First-principles data

InGaZnO₄ (amorphous, low density, 4.75 g/cm³), O atom (bonded to 2 In and 1 Ga; 2.72 Å from the defect) at interstitial H (charge -1; as a hydroxyl; nearest metals Ga at 2.4 Å, Ga at 2.5 Å, Zn at 2.5 Å, Zn at 3.2 Å and In at 3.4 Å); HSE06 on r²SCAN geometries (remark: such values missed their lab check; a learned potential made the glass; metals trap two of the electrons, and in HSE06 such forms are almost never as stable as charge +1; includes a lasting rearrangement of the glass); ¹⁷O quadrupolar coupling constant C_Q: 4.68 MHz